{"formula": "MgCd2ZnSb4", "sg": "Pc", "xc": "HSE06", "calculated bandgap energy [eV]": 0.58}
{"formula": "hexagonal BaBeSi", "sg": "P-6m2", "xc": "r2SCAN+rVV10", "atomic volume [Å^3/atom]": 24.0}
{"formula": "rhombohedral SrIrO3", "sg": "R-3", "xc": "r2SCAN", "remark": "the magnetic order is undecided", "maximum on-site magnetic moment [μB]": 0.45, "magnetisation μ0M [T]": 0.00, "spin polarization ratio at the Fermi energy (absolute value) [%]": 0.00, "energetic preference for ferromagnetism over the lowest-lying alternative ordering [meV per magnetic atom]": -1}
{"formula": "tetragonal LiCa7Lu2BiS4F16", "sg": "I4mm", "xc": "HSE06", "calculated bandgap energy [eV]": 0.85}